DFT results

With r²SCAN, we obtain for the (001) surface of TlBa2NbO6 (space group C2/m) (remark: may be polar) a surface energy σ of 1.2 J/m2.

With r²SCAN, we obtain for a (011)-oriented Ga8Ag3Tb3 surface (space group Immm, orthorhombic) a surface energy σ of 1.1 J/m2.

Calculations on a (201)-oriented Sc4AsTe3 surface (space group Cmmm, orthorhombic) with r2SCAN+rVV10 yield a surface energy σ of 0.6 J/m2.

With r2SCAN+rVV10, we obtain for a (010)-oriented MgSrBaP2 surface (space group Cmc21, orthorhombic) a surface energy σ of 0.9 J/m2.

With r²SCAN, we obtain for a (230)-oriented GaMg2SbN4 surface (space group Pc, monoclinic) a surface energy σ of 1.6 J/m2.

With r²SCAN, we obtain for a (151)-oriented CuHf2Si4 surface (space group Cmcm, orthorhombic) a surface energy σ of 1.9 J/m2.

With r²SCAN, we obtain for a (011)-oriented Ti2AlO5 surface (space group Cmcm, orthorhombic) a surface energy σ of 1.0 J/m2.

With r2SCAN+rVV10, we obtain for a (110)-oriented Ba2OTe surface (space group P4/nmm, tetragonal) a surface energy σ of 0.4 J/m2.

With r²SCAN, we obtain for a (11-20)-oriented NbBiBa2O6 surface (space group R-3, rhombohedral) a surface energy σ of 0.5 J/m2.

With r²SCAN, we obtain for a (010)-oriented Pd4SrAs2 surface (space group Cmmm, orthorhombic) a surface energy σ of 0.7 J/m2.

Calculations on a (110)-oriented ordered CaSiSb1.5P0.5 surface (space group C2, monoclinic) with r²SCAN yield a surface energy σ of 0.6 J/m2.

Calculations on a (0001)-oriented Mg4Bi2O9 surface (space group P-3c1, trigonal) with r²SCAN yield a surface energy σ of 1.3 J/m2.